Simulation summary

According to r2SCAN on HSE06 geometries, Ge-site B in quartz-type germanium oxide (charge 0, spin 1/2, about C1 symmetry, nucleus: B with 3 O at 1.37 to 1.38 Å, part of the defect, 2.53 Å from the atom with the most spin) (remark: in a test radical the isotropic part was over 25% off the all-electron value) has an a_iso(¹¹B) of -0.47 MHz and an A_dip(¹¹B) (A∥ = A_iso + 2A_dip) of 1.22 MHz.
According to a collision-limit estimate on ωB97M-V//PBE0-D3(BJ), the gas-phase reaction GaH2(CF3) → GaH(CF3) + H (remark: not checked against measurements) has a log₁₀ of the upper-bound high-pressure-limit rate coefficient in s⁻¹ at 200 °C of -20.5, a log₁₀ of the upper-bound high-pressure-limit rate coefficient in s⁻¹ at 300 °C of -14.0 and a log₁₀ of the upper-bound high-pressure-limit rate coefficient in s⁻¹ at 400 °C of -9.4.
At the rev-vdW-DF2//r2SCAN+rVV10 level, the reaction BH2* → BH* + H* (decomposition of an adsorbed fragment; the group's H moves to a surface Si atom that is three or more bonds from its site, and its B atom bonds to a surface Si atom that is two bonds from its site) at the two atoms of one dimer (Si-BH2 and Si-H) on otherwise clean Si(001)-2x1 strained in plane by −1.5% (lateral cell area of 2.29 nm²) (remark: not checked against measurements; the initial surface has a lower form; the surface rearranged as it relaxed) shows a reaction energy to the product at the most stable site found of -0.98 eV.
At the PBE0-D3(BJ)//ωB97X-D3(BJ) level, the gas-phase silylation Al(CH3CH(CH3)O)(CH3)2 + Si2H6 → Al(SiH3)(CH3)2 + SiH3OCH(CH3)2 (remark: not checked against measurements) shows a reaction enthalpy ΔHr (298 K) of 54.7 kJ/mol.
According to PBE0-D3(BJ)//ωB97X-D3(BJ), the gas-phase DEA pathway of NbO(OH)3 with NbO(OH)2⁻ as the ionic fragment and OH as the neutral fragment (remark: not checked against measurements) has a thermodynamic threshold (T = 0 K) of 4.18 eV.
At the RPBE-D3//r2SCAN+rVV10 level, SiH2(NMe2)2 adsorbed on fluorinated α-Al2O3(0001), with 15.3 bridging F per nm² (non-dissociative adsorption, θ = 0.73 nm⁻²) (remark: not checked against measurements) shows an electronic adsorption energy ΔE_ads, exothermic negative of -0.41 eV.
At the r2SCAN+rVV10 with HSE06 band edges level, Ge-site Zr in cristobalite-like germanium(IV) selenide [I-42d, No. 122] (remark: less sure for a partly filled d or f shell) shows a (0/2−) defect level above the top of the valence band of 1.73 eV and a (0/2−) defect level below the bottom of the conduction band of 0.65 eV.
At the rev-vdW-DF2 level, the reaction H2O* → OH* + H* on Si-terminated tetragonal MoSi2(112) precovered with 12.1 O per nm² (1.24 nm² cell) (remark: this method missed its lab check on clean surfaces' barriers; the surface itself rearranges; the layer has a lower arrangement that the search missed; may include a further rebuilding of the surface) shows an activation energy from the adsorbed reactant of 0.73 eV.
According to r2SCAN+rVV10, AlCl3/H(1 ML, fcc)/Co(0001) (non-dissociative adsorption, θ = 1.19 nm⁻²) has an energy cost of deforming the surface to its adsorbed geometry of 0.11 eV, a molecular deformation energy on adsorption of 0.31 eV, a ΔE_int of the deformed adsorbate and slab of -1.12 eV, an adsorption energy contribution from nonlocal vdW correlation of -0.40 eV, a ΔZPE of adsorption of 0.01 eV and a top harmonic vibrational wavenumber of the adsorbate of 558 cm⁻¹.
According to DD-RSH-CAM, interstitial Mo in wurtzite BeO [P63mc] (remark: the guest may have taken a host atom's site) has a shortest Mo–O separation, defect charge +6 of 1.70 Å, a shortest Mo–O separation, defect charge +5 of 1.68 Å and a shortest Mo–O separation, defect charge +4 of 1.83 Å.
According to LAK on r2SCAN geometries, an In atom (neighbours O at 2.02, 2.02, 2.10 and 2.21 Å; H at 2.12 Å; nearest metal Zn at 2.93 Å; 2.12 Å from the defect) at an O vacancy holding two H (charge +1; as two H on metals; the missing O was bonded to 2 In, 1 Ga and 1 Zn; nearest metals In at 2.1 Å, Zn at 2.2 Å, Ga at 2.3 Å, In at 2.7 Å and Zn at 3.1 Å) in amorphous InGaZnO4 (remark: a learned potential made the glass; the structure isn't a minimum in HSE06; the isotropic part lacks core polarization; this form is never the stable one in HSE06) has an isotropic part of the ¹¹⁵In hyperfine tensor of -132 MHz, a ¹¹⁵In hyperfine interaction along the principal axis of weakest coupling of -117 MHz, a ¹¹⁵In hyperfine coupling tensor principal component (intermediate in magnitude) of -138 MHz and a largest-magnitude eigenvalue of the In-115 hyperfine matrix of -141 MHz.
At the rev-vdW-DF2 on r2SCAN+rVV10 geometries level, the reaction Si-O + NH3 → Si-NH2 + H-O of one molecule with one Si-O bond in amorphous SiO2 of ordinary density, built by bond switching (at one 1.62 Å bond picked as typical, with the attacked Si bonded to 4 O, and the leaving O to 2 Si at an angle of 157° to the bond) (remark: barely checked against measurements; the glass is a bond-switching model; probably about 0.2 eV too low, to judge by coupled cluster on molecules) shows an ETS (vs. free gas + empty glass) of 1.86 eV and a transition-state energy above the molecule's lowest state beside the bond of 1.97 eV.
At the RPBE + harmonic transition-state theory on rescaled r2SCAN geometries and vibrations level, S migration by the interstitial mechanism in Pd [Fm-3m] (under 1 bar of S2, as if the solution stayed dilute and no compound formed) (remark: not checked against measurements; run without spin, though r2SCAN would give the crystal moments) shows a log₁₀ of the permeability Φ (atoms m⁻¹ s⁻¹) at 100 °C of 5.7, a log₁₀ of the permeability Φ (atoms m⁻¹ s⁻¹) at 400 °C of 10.9 and a log₁₀ of the permeability Φ (atoms m⁻¹ s⁻¹) at 800 °C of 13.4.
According to optB88-vdW//rev-vdW-DF2, the reaction Co(CH3CH(CH3)NCHCNCH(CH3)CH3)(iPr-dad)* → Co(iPr-dad)* + CH3CH(CH3)NCHCNCH(CH3)CH3* on Co/Si-terminated CoSi(100) (iPr-dad: 1,4-diisopropyl-1,4-diazabutadiene) (remark: the same calculation in rev-vdW-DF2 missed its lab check; the saddle has no imaginary mode on a rigid slab; close to its periodic image, so may depend on the cell's size; the barrier may be too low, as DFT didn't follow the whole path) has an activation energy from the adsorbed reactant of 0.81 eV.
At the optB88-vdW//rev-vdW-DF2 level, CHCHCHO/Cu(111) (remark: the same calculation in rev-vdW-DF2 missed its lab check) shows a ΔE_form with CH4, H2O and H2 gases as the energy reference of 4.42 eV.
According to PBE0-D3(BJ)//ωB97X-D3(BJ), the gas-phase dissociative electron attachment e⁻ + CHF2CF2CH2F → CH2FCF2 + CHF2⁻ (parent molecule: 1,1,2,2,3-pentafluoropropane) (remark: not checked against measurements) has a thermodynamic threshold (T = 0 K) of 3.23 eV.